First-principles data

With ωB97M(2) with measured sublimation enthalpies, we obtain for the reaction RuCp2(g) + 1/3 (CH3)3CNH2(g) → Ru(s) + 2 CpH(g) + 1/3 CH3CCH(g) + 1/3 HCN(g) (remark: the same calculation in ωB97M-V missed its lab check) a reaction enthalpy at 298 K of 2.44 eV. Calculations on the reaction Mo((CH3)3CN)2Cl2(g) + 2/3 NH3(g) → Mo(s) + 2 CH3C(CH2)CH3(g) + H2(g) + 4/3 N2(g) + 2 HCl(g) with ωB97M-V with measured sublimation enthalpies (remark: this method missed its lab check) yield a reaction enthalpy at 298 K of 1.19 eV. Calculations on the reaction Ir(CH2CHCHCH2)Cp(g) + 47/2 O3(g) → Ir(s) + 9 CO2(g) + 47/2 O2(g) + 11/2 H2O(g) with ωB97M(2) with measured sublimation enthalpies (remark: the same calculation in ωB97M-V missed its lab check) yield a reaction enthalpy at 298 K of -95.18 eV. With ωB97M-V with measured sublimation enthalpies and rev-vdW-DF2's formation energy of the solid, we obtain for the reaction TiI4(g) + 4 SiH2Cl2(g) → TiSi2(s) + 2 SiCl2(g) + 4 HCl(g) + 4 HI(g) (remark: this method missed its lab check) a reaction enthalpy at 298 K of 7.16 eV.